Simulation summary

Crystal & Symmetry & System & Functional & Remark & Density of states within about 0.2 eV of the Fermi level [states/eV per atom] \\
\hline
Ba$_2$IrAu & R3m, rhombohedral & +2.4% biaxial strain in the (0001) plane, other dimensions held & GGA-PBEsol & doubtful: the average over energy may be far from the value at the Fermi level itself, and can even change the other way & 0.690 \\